## VMoSe2S2 (space group P-6m2)
r2SCAN+rVV10 results
elastic constant C11: 174 GPa
elastic constant C12: 37.8 GPa
elastic constant C13: 14.6 GPa
elastic constant C33: 44.9 GPa
elastic constant C44: 13.0 GPa

## orthorhombic TiFe6Ga6 (space group Immm)
r2SCAN results
number of 4p electrons per gallium atom in filled states: 2.4
band center ε_4p − EF of occupied Ga states: -3.64 eV

## tetragonal CeBi2O4Te (space group P4/mmm)
r2SCAN+U results
number of 6p electrons per bismuth atom in filled states: 1.6
band center ε_6p − EF of occupied Bi states: -4.89 eV
number of 2p electrons per oxygen atom in filled states: 4.8
band center ε_2p − EF of occupied O states: -4.14 eV
number of 5s electrons per tellurium atom in filled states: 1.9
band center ε_5s − EF of occupied Te states: -10.58 eV

## monoclinic Li2HgZnF8 (space group C2/m)
r2SCAN results
enthalpy of formation: -2.12 eV per atom